{"formula": "rhombohedral Y4Ag3Ga", "sg": "R-3m", "xc": "PBEsol", "density of states within about 0.4 eV of the Fermi energy [states/eV per atom]": 0.853}
{"formula": "tetragonal MnPd6Ni", "sg": "P4/mmm", "case": "silver atom occupying a palladium lattice site (next to 2 Mn, 2 Ni and 8 Pd), 1/24 substitution", "xc": "r2SCAN", "density of states within about 0.4 eV of the Fermi energy [states/eV per atom]": 0.834, "spin polarization P close to the Fermi level [%]": -36.59, "total spin moment ms of the cell [Bohr magnetons]": 27.77, "maximum local spin moment [Bohr magnetons]": 4.261}
{"formula": "Mg2InGa", "sg": "P4/mmm", "case": "Zn substituting for In, 25% Zn", "xc": "LDA", "density of states within about 0.4 eV of the Fermi energy [states/eV per atom]": 0.340}
{"formula": "rhombohedral HfNb4MoN6", "sg": "R3", "case": "bismuth atom occupying a hafnium lattice site, 1/4 substitution", "xc": "HSE06", "density of states within about 0.4 eV of the Fermi energy [states/eV per atom]": 0.144}
{"formula": "trigonal ZrCrGe", "sg": "P31m", "case": "neutral vacant zirconium site, 27-atom supercell", "xc": "r²SCAN+rVV10", "density of states within about 0.4 eV of the Fermi energy [states/eV per atom]": 0.583, "spin polarization P close to the Fermi level [%]": -19.14, "total spin moment ms of the cell [Bohr magnetons]": 21.82, "maximum local spin moment [Bohr magnetons]": 3.034}
{"formula": "monoclinic La3Zn8In3", "sg": "C2/m", "xc": "LDA", "density of states within about 0.4 eV of the Fermi energy [states/eV per atom]": 0.523}
{"formula": "trigonal Pt5SSe4Te5", "sg": "P3m1", "case": "neutral vacant selenium site (site 2 of 4), 45-atom supercell", "xc": "MGGAC", "density of states within about 0.4 eV of the Fermi energy [states/eV per atom]": 0.278}
{"formula": "LaPdZn", "sg": "Pnma", "case": "Hg substituting for Zn, 1 in 8", "xc": "r²SCAN+SOC", "density of states within about 0.4 eV of the Fermi energy [states/eV per atom]": 0.637}
{"formula": "AgCu2Al4", "sg": "I4mm", "case": "Zn substituting for Cu (next to 8 Al and 4 Cu), 1 in 10", "xc": "PBEsol", "density of states within about 0.4 eV of the Fermi energy [states/eV per atom]": 0.346}
{"formula": "hexagonal Nb5Si4", "sg": "P63/mcm", "case": "neutral vacant niobium site (7-fold site), 36-atom supercell", "xc": "r2SCAN", "density of states within about 0.4 eV of the Fermi energy [states/eV per atom]": 0.478}
{"formula": "cubic Laves phase PuRh2", "xc": "PBEsol+SOC", "density of states within about 0.4 eV of the Fermi energy [states/eV per atom]": 2.000, "maximum local spin moment [Bohr magnetons]": 4.508, "max. abs. orbital moment on a single atom [Bohr magnetons]": 2.520}
{"formula": "tetragonal La2Rh4ZnGe3", "sg": "P-4m2", "xc": "HSE06", "density of states within about 0.4 eV of the Fermi energy [states/eV per atom]": 0.478}
{"formula": "orthorhombic Cu2HgGeS2Te2", "sg": "Fmm2", "case": "zinc atom occupying a copper lattice site, 1/8 substitution", "xc": "HSE06", "density of states within about 0.4 eV of the Fermi energy [states/eV per atom]": 0.121}
{"formula": "monoclinic Sc4IrCuAuIn", "sg": "P2/m", "xc": "vdW-DF2", "density of states within about 0.4 eV of the Fermi energy [states/eV per atom]": 0.698}
{"formula": "HfTe3", "sg": "P21/m", "case": "Zr substituting for Hf, 1 in 8", "xc": "r²SCAN+D3(BJ)", "density of states within about 0.4 eV of the Fermi energy [states/eV per atom]": 0.296}
{"formula": "trigonal Hf6VBi2", "sg": "P31m", "xc": "rev-vdW-DF2", "density of states within about 0.4 eV of the Fermi energy [states/eV per atom]": 0.786}
{"formula": "tetragonal NbPd14Zn", "sg": "P4/mmm", "xc": "r2SCAN", "density of states within about 0.4 eV of the Fermi energy [states/eV per atom]": 0.936}
{"formula": "Ta2Hf2C3", "sg": "C2/m", "xc": "r2SCAN", "density of states within about 0.4 eV of the Fermi energy [states/eV per atom]": 0.275}
{"formula": "trigonal Ta2WSe4Te2", "sg": "P3m1", "case": "neutral vacant selenium site (site 3 of 4), 36-atom supercell", "xc": "rVV10", "remark": "doubtful: the cell isn't fully relaxed", "density of states within about 0.4 eV of the Fermi energy [states/eV per atom]": 0.486}
{"formula": "monoclinic SrLaCa2Au4Ga4", "sg": "C2/m", "xc": "SOGGA", "density of states within about 0.4 eV of the Fermi energy [states/eV per atom]": 0.596}
{"formula": "Mn3Ge", "sg": "I4/mmm", "case": "Fe substituting for Mn (site 1 of 2), 1 in 24", "xc": "r2SCAN", "density of states within about 0.4 eV of the Fermi energy [states/eV per atom]": 0.552, "spin polarization P close to the Fermi level [%]": -23.67, "total spin moment ms of the cell [Bohr magnetons]": 10.66, "maximum local spin moment [Bohr magnetons]": 3.734}
{"formula": "Zr2AgAl", "sg": "P4/mmm", "case": "neutral Al vacancy, 32-atom cell", "xc": "HSE06", "density of states within about 0.4 eV of the Fermi energy [states/eV per atom]": 0.666}
{"formula": "cubic Laves phase NbCo2", "xc": "HSE06", "density of states within about 0.4 eV of the Fermi energy [states/eV per atom]": 0.873}
{"formula": "Fe5Si", "sg": "P2/m", "xc": "LDA", "density of states within about 0.4 eV of the Fermi energy [states/eV per atom]": 0.971, "spin polarization P close to the Fermi level [%]": 14.45, "maximum local spin moment [Bohr magnetons]": 2.124}